Computed values

Task: estimate the HSE06-D3(BJ)//r2SCAN+rVV10 with a ωB97M-V cluster correction result for the etch step (*O)3SiF + HF(g) + iPrOH(g) → (*O)2SiF2 + *OH + CH3(CH(CH3)(OH))(g) (HF breaking the Si-O back bond, with iPrOH as the proton's relay) on a-SiO2 (4.1 OH/nm²) (at the silicon atom that originally has one 1.58 Å Si-F bond and 1.60, 1.61 and 1.63 Å Si-O bonds, losing the 1.61 Å bond, 1.45 nm² per cell) (remark: not checked against measurements; one patch of a glass that a learned potential made; one site of one small amorphous model; the reference surface relaxed to a lower form; the surface is metastable, as it has a lower form).
Answer: co-adsorption energy of both molecules before reaction (negative if bound) -1.21 eV, reaction energy (from the separated reactants to the separated products) -1.36 eV, reaction energy (from the separated reactants to the adsorbed products, before desorption) -2.01 eV and desorption energy of the gaseous product 0.65 eV

Task: estimate the PBE0-D3(BJ) result for the gas-phase reaction Mo(NtBu)2H(StBu) → Mo(NtBu)2 + tBuSH (remark: not checked against measurements; a ground state's spin is unsure).
Answer: reaction enthalpy at 298 K 293.1 kJ/mol and reaction entropy at 298 K and 1 bar 198 J/(mol K)

Task: estimate the HSE06 on r2SCAN geometries result for an O atom (bonded to 2 In and 1 Ga at 1.85 to 2.19 Å) in indium gallium oxide (amorphous, 1 In per 1 Ga) (defect-free, melt-quenched sample 2) (remark: such values missed their lab check; a learned potential made the glass).
Answer: quadrupole coupling C_Q of ¹⁷O -5.43 MHz

Q: What does HSE06 on r2SCAN geometries give for an O atom (bonded to 1 In, 1 Ga and 2 Zn; 3.45 Å from the defect) at interstitial H (charge -1; as a hydroxyl; nearest metals Zn at 2.4 Å, Zn at 2.5 Å, In at 2.7 Å, Zn at 2.8 Å and Zn at 3.3 Å) in a-InGaZnO (In:Ga:Zn = 1:1:2) (remark: such values missed their lab check; a learned potential made the glass; metals trap two of the electrons, and in HSE06 such forms are almost never as stable as charge +1; includes a lasting rearrangement of the glass)?
A: The quadrupole coupling C_Q of ¹⁷O is 2.98 MHz.

Task: estimate the r2SCAN result for the gallium-cobalt pair (Ga_Si–Co_i) in Si (ground-state structure at each charge state q).
Answer: relaxation volume (charge 0) 4.6 Å³, slope of the formation energy with tensile biaxial strain in the (001) plane (charge 0) -35 meV/%, slope of the formation energy with tensile strain under uniaxial stress along [110] (charge 0, minimum over orientations) -21 meV/% and slope of the formation energy with tensile strain under uniaxial stress along [110] (charge 0, maximum over orientations) -12 meV/%

Task: estimate the HSE06 result for oxygen vacancy near the HfO2/GaN(0001) interface (2.5 Å inside the a-HfO2 layer, measured from interface 1 with the Ga-face (0001) of GaN, site bonded to 3 Hf atoms, with the Fermi level at the GaN VBM and the O2 molecule as the chemical-potential reference) (remark: one site in one model; not checked against measurements).
Answer: formation energy (charge +1) 1.75 eV

Task: estimate the ωB97M-V//r2SCAN+rVV10 result for the reaction N-SiH(NMe2)2* + H → N-Si(NMe2)2* + H2 (hydrogen abstraction by a radical; following N-H* + SiH(NMe2)3 → N-SiH(NMe2)2* + HNMe2; the grafted Si is bonded to one NH of the surface) on NH2/NH-terminated β-Si3N4(0001) (6.0 NH2 nm⁻², 6.0 NH nm⁻²) (1.50 nm² surface cell) (remark: not checked against measurements).
Answer: reaction energy (from the separated reactants to the separated products) -0.33 eV, reaction energy (from the separated reactants to the separated products, at the best site found) -0.38 eV, reaction energy (from the separated reactants to the adsorbed products, before desorption) -0.38 eV and desorption energy of the gaseous product 0.05 eV

Task: estimate the rev-vdW-DF2 result for a parallel bilayer of SnSe2 midway between AbC AbC and AbC BcA stacking (site order: bottom to top, uppercase = anion) (remark: not checked against measurements; sensitive to the choice of valence shells).
Answer: energy relative to AbC AbC stacking 36.92 meV per unit cell and interlayer spacing between the facing atomic planes 3.125 Å

Task: estimate the r2SCAN result for a Ga atom (bonded to 4 O; 3.53 Å from the defect) at interstitial H (charge -1; as a hydroxyl; nearest metals Zn at 2.2 Å, Zn at 2.7 Å, In at 2.7 Å, Zn at 2.7 Å and Zn at 2.8 Å) in a-InGaZnO (In:Ga:Zn = 1:1:4) (remark: such values missed their lab check; a learned potential made the glass; it may ionize in a larger cell; metals trap two of the electrons, and in HSE06 such forms are almost never as stable as charge +1).
Answer: quadrupole coupling C_Q of ⁷¹Ga 15.0 MHz and field-gradient asymmetry η 0.80

Task: estimate the r2SCAN+rVV10 result for polar orthorhombic (Pca21) ZrO2 with Ba on 3.12% of the cation sites and compensating vacancies on 1.56% of the O sites ((111) film at 0% biaxial strain, one quasi-random Zr31BaO63 cell, single domain, axis 1 the long one and 3 along the polarization as counted from fluorite) (remark: not checked against measurements).
Answer: elastic constant C11 357 GPa, elastic constant C22 349 GPa, elastic constant C33 350 GPa, elastic constant C23 114 GPa, elastic constant C13 105 GPa and elastic constant C12 134 GPa

Task: estimate the transition-state theory on r2SCAN+rVV10 result for tricarbonyl(trimethylenemethane)ruthenium adsorbed on a full inhibitor layer of aniline (bound by aniline → C6H6N* + ½ H2; 1.9 per nm²), less one molecule per cell, on Ru(0001) (clean surface) (1.57 nm² supercell, gas pressure 10 Pa) (remark: not checked against measurements; with estimated vibrations).
Answer: log10 of the equilibrium fractional coverage by the intact molecule, ignoring reactions (250 °C) 0.0

Task: estimate the B2GP-PLYP-D3(BJ)//ωB97X-D3(BJ) result for gaseous WCl5(NCMe)⁻ (triplet, anion of: (acetonitrile)pentachlorotungsten) (remark: the singlet is spin-contaminated, so the true gap is probably about twice this).
Answer: electronic energy of the singlet relative to the triplet 0.29 eV

Task: estimate the rev-vdW-DF2 result for Si in place of one Ti atom 4.6 Å below the Si/Ti-terminated C54-TiSi2(131) surface (axes a < b < c) (remark: this method missed its lab check on pure metals).
Answer: substitution energy (Si taken from solid Si, Ti returned to solid Ti) 3.81 eV

Q: What does r2SCAN+rVV10 give for the reaction Si-CH3 + H2 → Si-H + CH4 of one molecule with one Si-CH3 bond in porous organosilicate glass (SiCOH) with a CH3:Si ratio of 2:3 (Si27C18O45H54 model) (saddle-point configuration for a single 1.84 Å bond chosen for a low saddle-point energy, nearest neighbours 3 O and 1 C for the attacked Si, 3 H and 1 Si for the leaving C, angles to the bond at the latter 110°, 111° and 111°) (remark: the glass is a bond-switching model; other bonds change too)?
A: The Bader charge of the attacked Si is 3.19 e, the Bader charge of the leaving C is -0.52 e, the Bader charge of the molecule's attacking H is -0.52 e and the Bader charge of the transferred H is 0.10 e.

Q: What does RPBE//rev-vdW-DF2 give for the reaction Al(CH3)3* → Al(CH3)2* + CH3* on Al/Ni-terminated NiAl(110) precovered with 4.3 CO per nm² (surface cell area 0.94 nm²)?
A: The energy of the transition state relative to the gas-phase reactant is 0.60 eV and the energy of the transition state less that on the clean surface, both relative to the gas is 0.36 eV.

Task: estimate the HSE06 result for a-SiO2/a-InGaZnO4 interface with a nearby oxygen vacancy (3.1 Å into the amorphous InGaZnO4 from interface 2, total charge +1, reaction: H in the O vacancy → the vacancy + H on a nearby anion) (remark: one path at one site in one model; not checked against measurements).
Answer: forward barrier 1.00 eV

Task: estimate the HSE06 result for substitutional nitrogen on the oxygen site (NO) in monoclinic ZrO2 (charge 0, spin 1/2, on the O site with 3 Zr at a mean 2.09 Å, about C1 symmetry, nucleus: Zr with 6 O at 2.07 to 2.28 Å and 1 N at 2.12 Å, 2.12 Å from the atom with the most spin) (remark: this charge is never the stable one; the isotropic part is numerically unsure by about 3 MHz; the isotropic part lacks core polarization).
Answer: isotropic ⁹¹Zr hyperfine coupling a 13.4 MHz

Task: estimate the detailed balance with unit sticking on r2SCAN+rVV10//rev-vdW-DF2 result for SiF4 on Si-terminated hexagonal MoSi2(10-11) (remark: the same calculation in rev-vdW-DF2 missed its lab check on binding energies).
Answer: log10 of the desorption rate constant in s⁻¹ (200 °C) 12.6, log10 of the desorption rate constant in s⁻¹ (300 °C) 12.8 and log10 of the desorption rate constant in s⁻¹ (400 °C) 13.0

Task: estimate the ωB97M-V//ωB97X-D3(BJ) result for the gas-phase dissociative electron attachment e⁻ + Rh(Me-amd)(cod) → Rh(cod)⁻ + Me-amd (Me-amd: N,N'-dimethylacetamidinato, cod: 1,5-cyclooctadiene) (remark: not checked against measurements; a ground state's spin is unsure).
Answer: thermochemical threshold energy at 0 K 3.79 eV

Q: What does RPBE give for H2Se adsorbed on the clean NiSi(010) surface, indexed in the Pnma setting with b shortest (molecularly adsorbed at 0.89 per nm²) (remark: not checked against measurements; the thin slab distorts; the surface is metastable, as it has a lower form; at best metastable, as a reacted form is lower in r2SCAN+rVV10)?
A: The adsorption energy (negative if bound) is -0.31 eV.

Task: estimate the transition-state theory on r2SCAN+rVV10 (no better than guessing on published processes) result for the initial uptake of dicarbonyl(cyclopentadienyl)(ethyl)ruthenium after the inhibitor aniline (100 Pa; a layer with a one-molecule gap in each cell wherever it stays) on clean Ru(0001) compared with amorphous SiO2 with an OH density of 4.1 nm⁻² (gas-phase precursor at a pressure of 10 Pa) (remark: this method missed its lab check on sticking probabilities; first steps on ideal surfaces, not a film's selectivity; one patch of a glass that a learned potential made; the slab has a lower form; this approach missed its lab check on selectivity; uptake on Ru(0001) may be too high; uptake on SiO2 is rough).
Answer: log10 of the uptake rate on Ru(0001) over that on SiO2 (150 °C) 6.3, log10 of the uptake rate on Ru(0001) over that on SiO2 (250 °C) 6.1 and log10 of the uptake rate on Ru(0001) over that on SiO2 (350 °C) 5.9

Task: estimate the rev-vdW-DF2 result for H/CoSi2(111) (adatom, Si-terminated surface, preadsorbed I at 6.3 nm⁻²) (surface cell area 1.12 nm²) (remark: this method missed its lab check on clean surfaces; the layer rearranges into a lower form than its reference).
Answer: formation energy (against H2(g)) -0.27 eV and change in adsorption energy from the clean surface (positive if weaker) 0.09 eV

Task: estimate the PBE0-D3(BJ) result for the gas-phase reaction BCl2(NHtBu) → BCl2(NH2) + Me2C=CH2 (remark: not checked against measurements).
Answer: activation enthalpy at 298 K (one step) 288.3 kJ/mol and activation entropy at 298 K and 1 bar (one step) 26 J/(mol K)

Q: What does rev-vdW-DF2 give for a SiHBr2 surface species on ScSi(010) with Sc and Si in the topmost layer (axis lengths c < a < b) (remark: the program warned about an electronic state; an adsorbate has partly split; some starts fell apart, so it may be short-lived)?
A: The shortest bond from adsorbate Si to surface Sc is 2.66 Å, the shortest bond from adsorbate Si to surface Si is 2.77 Å, the shortest bond from adsorbate H to surface Sc is 2.10 Å, the shortest bond from adsorbate Br to surface Sc is 2.81 Å, the longest Br-Si bond length within the adsorbate is 2.88 Å and the Si-H bond length within the adsorbate is 1.58 Å.